r2SCAN, with independent particles gives LuMoC₂ (Pnma, orthorhombic) a film extinction coefficient at 193 nm of 1.90, an index of refraction of the film at 193 nm of 2.02 and a film thickness required to reach an optical density of 3 at 193 nm of 56 nm.
DFT-r2SCAN gives CsSmMnSe₃ (041) (Cmcm, orthorhombic) a specific surface energy of 0.4 J/m^2.